When tetragonal (P42/nmc) HfO2 with Al on 6.25% of the cation sites and compensating vacancies on 1.56% of the O sites (clamped to the polar phase's (111) plane at +2% biaxial strain, in its own lowest orientation, one quasi-random Hf30Al2O63 cell) is calculated with HSE06 on r2SCAN+rVV10 geometries (remark: not checked against measurements; the tetragonal cell is distorted, and is tetragonal only on average), the theoretical band gap E_g (counting any defect levels) is 5.90 eV.